Formula	Space group	Case	Theory	Remark	Result
atomic S adsorbed on α-quartz SiO2(0001) with 9.7 geminal silanols per nm²	-	coverage 0.70 per nm², reacted: SOH (with OH from the surface, on Si)	r²SCAN+rVV10	this method missed its lab check; other products may be lower	reactive adsorption energy from the gas (negative if exothermic) -1.13 eV
CHNH* dissociation to CH* + NH* on β-Mo2N(001) (Mo/N termination)	-	-	r²SCAN+rVV10//rev-vdW-DF2	the same calculation in rev-vdW-DF2 missed its lab check	activation barrier from the adsorbed reactant 1.74 eV
perovskite BaTiO3 with 3 Zr for Ti in 8 formula units	-	one quasi-random cell, stress-free, space group Cm, pseudocubic axes a ≤ b ≤ c, single domain at 0 K and fixed strain	DFT (LDA)	the same calculation in r2SCAN+rVV10 missed its lab check; the cell is polar, so this may be a frozen ferroelectric's response	lowest principal static permittivity 45.6; middle principal static permittivity 57.1; highest principal static permittivity 63.4
Ru(0001)-p(2×2)-O (θ = 1/4, hcp sites)	-	Cl atom (in Cl3MoO; bonded to Mo) of reacted MoOCl4 (split into Cl3MoO (on O and Ru) and Cl (on Ru)), 0.99 nm⁻² coverage	PBEsol ΔSCF on r²SCAN+rVV10 geometries	its lab check passed, but had no case like this; other products may be lower	core-level Cl 2p3/2 binding energy (from the Fermi level, calibrated to one measured line) 197.60 eV
amorphous InGaZnO4 (cooled at 270 K/ps)	-	H atom (neighbours Ga at 1.74 Å (which has 4 O), In at 1.97 Å (4 O); nearest O at 2.45 and 2.50 Å) at an O vacancy holding two H (charge 0; as two H on metals; the missing O was bonded to 2 In and 2 Ga; nearest metals Ga at 1.8 Å, In at 2.1 Å, Ga at 2.4 Å, In at 2.5 Å and In at 3.6 Å)	LAK on r²SCAN geometries	such values missed their lab check, which had only other elements; a learned potential made the glass	quadrupole coupling C_Q of ²H 0.071 MHz; field-gradient asymmetry η 0.06
gas-phase reaction Ru(dmpd)2 + Si(OH)4 → Ru(OSi(OH)3)(dmpd) + Hdmpd	-	second reactant: a molecular model of a silanol, in a model with no Si-H; surface modeled: silica; Hdmpd: 2,4-dimethyl-1,3-pentadiene, dmpd: 2,4-dimethylpentadienyl	ωB97M-V//ωB97X-D3(BJ)	not checked against measurements; the saddle lies below the separated products; part of the path wasn't followed, so the barrier may be higher	activation enthalpy at 298 K (from separated reactants, singlet path) 56.6 kJ/mol
Si(100)-(2×1), with one Br on each dimer atom	-	etch step (*Si)2(*SiBr)SiBr + H(g) → Si-H-Si, with the radical bridging the two atoms whose bond has parted (H• breaking the Si-Si dimer bond), 1.18 nm² cell	rev-vdW-DF2//r²SCAN+rVV10	not checked against measurements; the product isn't quite the equation's	reaction energy (from the separated reactants to the product, at the best site found) -1.31 eV
reaction Mo((CH3)3CN)2Cl2* + BH2* → Mo((CH3)3CN)2Cl* + BH2Cl* on Mo(110)	-	-	rev-vdW-DF2	this method puts whole depositions too far uphill	reaction energy (each species adsorbed separately) 0.76 eV
ScPtGa	Pnma	crystal structure from r2SCAN, cell edges b, a, c in order of increasing length	PBEsol + Boltzmann transport with a constant relaxation time	the same calculation in r2SCAN missed its lab check on Hall coefficients for a constant mean free path; a component's sign depends on the scattering that is assumed; so anisotropic that a polycrystal's value can lie far from the mean	ordinary weak-field Hall coefficient at 295 K (negative if electron-like) (field along a) 5.06 ×10⁻¹⁰ m³/C; ordinary weak-field Hall coefficient at 295 K (negative if electron-like) (field along b) 1.72 ×10⁻¹⁰ m³/C; ordinary weak-field Hall coefficient at 295 K (negative if electron-like) (field along c) 0.887 ×10⁻¹⁰ m³/C; ordinary weak-field Hall coefficient at 295 K (negative if electron-like) (averaged over directions) 2.56 ×10⁻¹⁰ m³/C
otherwise H-terminated Si(001)-(2×1)	-	reaction Si2H6(g) → SiH3* + SiH3* (dissociative adsorption; SiH3 goes to the Si atom and SiH3 to the C atom) at the two atoms of one dimer (bare Si and bare C), lateral cell area of 2.36 nm²	transition-state theory on rev-vdW-DF2//r²SCAN+rVV10	r2SCAN+rVV10 missed its lab check on barriers	log10 of the rate constant of crossing the barrier in s⁻¹ (from the adsorbed state, 800 °C) 9.6; log10 of the rate constant of crossing the barrier in s⁻¹ (from the adsorbed state, 1000 °C) 9.9
hydrogen interstitial (H_i) in a-In-Ga-Zn-O with In:Ga:Zn = 1:1:4	-	mean value over samples	DFT-HSE06	a learned potential made the glass; not checked against measurements; the RPA puts such levels lower in energy; some of its traps are shallow in r2SCAN, and may ionise in a larger cell	transition level below conduction band (+1/-1, between each charge's most stable site) -0.53 eV
[001] symmetric tilt GB Σ25(710) of body-centred cubic Fe	-	-	DFT-r2SCAN	r2SCAN probably overstates its magnetism	shortest Fe-Fe distance 2.35 Å
W (wolfram)	Im-3m	freestanding (100) thin film (t = 1.11 nm), 7 monolayers	RPBE on rescaled r²SCAN geometries	the relaxation wasn't fully converged; functionals differ widely on its moments	density of states at the Fermi level 0.994 states/(eV atom)
adsorbed S atom on an isolated MoS2 monolayer (2H polytype) with both in-plane lattice constants expanded by 4%	-	-	DFT-HSE06	not checked against measurements	formation energy when neutral (from α-S) 1.08 eV; formation energy when neutral (Mo-rich) 2.47 eV; formation energy when neutral (S-rich) 1.08 eV
O vacancy filled by one H in amorphous In-Ga-Zn oxide, In:Ga:Zn atomic ratio 2:1:1	-	charge state +1, H bonded to In (1.74 Å), closest O 2.84 Å away from H	DFT-r2SCAN	a learned potential made the glass; this method's wavenumbers just missed their lab check	highest harmonic wavenumber of H 1673 cm-1; Bader charge of H -0.36 e
Ga-doped, O-deficient anatase TiO2 (2 Ga_Ti + 1 V_O in 8 f.u.)	-	most stable configuration found, fully relaxed cell	HSE06 on r²SCAN+rVV10 geometries	the same calculation in r2SCAN+rVV10 missed its lab check; the anatase cell is probably only metastable; these methods wrongly put other TiO2 phases below rutile	energy relative to the rutile phase -104.9 meV per formula unit
aqueous conversion of [MoO2(C3H3O4)(OH)(H2O)] (distorted octahedral, singlet, ligand bound by 2 carboxyl O, protonated at carboxyl O) to [MoO2(C3H3O4)(OH)(H2O)] (octahedral, singlet, ligand bound by 2 carboxyl O, protonated at carboxyl O)	-	ligand, in any protonation state: malonate	ωB97M-V/SMD//B3LYP-D4 with no outer waters	not checked against measurements	standard Gibbs energy change at 25 °C 1.6 kJ/mol
monoclinic hafnium dioxide	P21/c	Na_Hf center, spin-polarized, total moment 2 μB at charge state +1 and 1 μB at charge state 0	HSE06 + one-dimensional multiphonon theory	the same atoms are lower as another defect; the host also self-traps holes; from an extrapolated curve; near or past the s-wave limit, so it only shows fast capture; such values missed their lab check badly, and real capture can be far faster	direct multiphonon capture cross-section at 300 K (hole capture at charge 0) 1.9e-15 cm²; direct multiphonon capture cross-section at 150 K (hole capture at charge 0) 5.5e-16 cm²; direct multiphonon capture cross-section at 450 K (hole capture at charge 0) 3.2e-15 cm²; direct multiphonon capture coefficient at 300 K (hole capture at charge 0) 1.2e-08 cm³/s; activation energy of the capture cross-section near 300 K (hole capture at charge 0) 0.04 eV
cleavage of SiCl3CH3* into CH3* and SiCl3* on δ-Ni2Si(100) terminated by Ni (axis convention b < a < c)	-	-	harmonic transition-state theory on r²SCAN+rVV10//rev-vdW-DF2	the same calculation in rev-vdW-DF2 missed its lab check on barriers	log10 of the forward rate constant in s⁻¹ (200 °C) 3.2; log10 of the forward rate constant in s⁻¹ (300 °C) 4.8; log10 of the forward rate constant in s⁻¹ (400 °C) 5.9; log10 of the backward rate constant in s⁻¹ (300 °C, per site at unit coverages) 2.4; log10 of the reaction probability per collision from the gas (300 °C) -1.3
capacitor at V = 0 (film: wurtzite Al0.67Sc0.33N (0001), both electrodes: NiSi2 (111) with Si termination)	-	8 cation planes thick, ordered alloy with zigzag chains of the rarer cation, fluorite-type NiSi2 strained to fit the film, abrupt single-domain model, planes counted from the interface that the polarization points away from	r²SCAN+rVV10	not checked against measurements	mean cation Bader charge in cation plane 7 2.23 e; mean cation Bader charge in cation plane 8 2.16 e
aqueous cleavage of the B-O bond of B(OH)2-OPO(OH)2 (a cluster model of borophosphosilicate glass) by F⁻	-	3 extra explicit H2O, [etchant] = 1 M, associative pathway	ωB97M-V/C-PCM//B3LYP-D4	this method missed its lab check	Gibbs energy barrier at 25 °C (largest rise from the reactants or any minimum reached first) 36.0 kJ/mol; log10 of the Eyring rate per bond in s⁻¹ (25 °C, 1 mol/L of etchant) 6.5
non-crystalline In-Zn oxide of metal composition In:Zn = 1:2	-	Zn atom (bonded to 4 O; 2.89 Å from the defect) at an O vacancy (charge 0; the missing O was bonded to 2 In and 2 Zn; nearest metals Zn at 1.7 Å, In at 1.8 Å, In at 2.1 Å, Zn at 2.9 Å and Zn at 3.5 Å)	DFT-r2SCAN	such values missed their lab check; a learned potential made the glass; it may ionize in a larger cell	quadrupole coupling C_Q of ⁶⁷Zn -28.4 MHz; field-gradient asymmetry η 0.82
surface reaction MoF5(ads) + SiCl3(ads) → MoF4(ads) + SiCl3F(ads) on Si-terminated tetragonal MoSi2(112)	-	-	rev-vdW-DF2	this method missed its lab check; a lower path, on which other bonds change too, may exist; further bonds break past the saddle	activation barrier from the separately adsorbed reactants 0.83 eV
interstitial H in amorphous In-Ga-Zn oxide (In:Ga:Zn = 5:1:3)	-	mean over O sites bonded to 3 In	DFT-r2SCAN	a learned potential made the glass; not checked against measurements	energy relative to the average O site (charge +1) -0.31 eV
GeSe2 in the amorphous state	-	reaction Se-Se + HF → Se-F + H-Se of one molecule with one Se-Se bond, at one 2.41 Å bond picked for a low transition state and for a low product, with the attacked Se bonded to 1 Ge and 1 Se, and the leaving Se to 1 Ge and 1 Se at an angle of 86° to the bond, at the transition state	r²SCAN+rVV10	a learned potential made the glass	imaginary wavenumber with the rest of the glass held still 220 cm-1; distance from the attacked Se to the leaving Se 3.69 Å; distance from the attacked Se to the molecule's F 2.13 Å; distance from the molecule's F to the transferred H 1.36 Å; distance from the leaving Se to the transferred H 1.59 Å
beta-trisilicon tetranitride	-	V_Si center, charge -1, spin 1/2, about C1 symmetry, nucleus: N with 3 Si at 1.74 to 1.75 Å, 2.59 Å from the atom with the most spin	DD-PBE0 on HSE06 geometries	-	isotropic ¹⁴N hyperfine coupling a 11.6 MHz; axial ¹⁴N hyperfine coupling b (A∥ = a + 2b) 5.24 MHz; quadrupole coupling eQVzz/h of ¹⁴N -1.94 MHz; net spin on the atom (in its Voronoi cell) 0.092 electrons
GaN (gallium(III) nitride)	P63mc	B4 phase, under constant hydrostatic compression at 8 GPa	DFT-PBEsol	-	lattice constant a 3.144 Å; lattice constant c 5.124 Å
bare TiN(100)	-	ordered monolayer of the phosphonic acid C10H6F17O3P (R-PO(OH)2 → RPO3H* + ½ H2, R = 1H,1H,2H,2H-perfluorodecyl), 2.8 molecules per nm², 1 per cell	rev-vdW-DF2	this kind of calculation missed its lab check; such tilts were far too large	tilt of the tails from the surface normal 46 degrees
initially bare Si0.5Ge0.5(100), with buckled dimers (p(2×2)), after adsorbing 4.9 F per nm²	-	removal of one surface atom as SiF3(g), A = 1.23 nm² per surface cell	HSE06//r²SCAN+rVV10	not checked against measurements; a rebuilt layer, which a real surface needn't reach; an upper bound; one random arrangement of the alloy	removal energy (at the easiest site found, with any ligands taken from the surface) 2.68 eV
cubic indium sesquioxide	-	O_i center, charge +1, spin 1/2, about C1 symmetry, nucleus: In with 5 O at 2.07 to 2.20 Å, 2.92 Å from the atom with the most spin	r²SCAN on HSE06 geometries	the isotropic part lacks core polarization	isotropic ¹¹⁵In hyperfine coupling a -8.54 MHz; axial ¹¹⁵In hyperfine coupling b (A∥ = a + 2b) 1.82 MHz
one K atom on free-standing monolayer 1H-TaS2 with one Ta vacancy	-	where it lands	rev-vdW-DF2	-	Bader charge of K 0.87 e; Hirshfeld moment of K 0.00 μB; net spin moment 0 μB; shortest K-S distance 3.04 Å
gas-phase reaction AlH2(acac) → AlH(acac) + H	-	acac: acetylacetonate	RPBE//PBE0-D3(BJ)	not checked against measurements	reaction enthalpy at 298 K 327.1 kJ/mol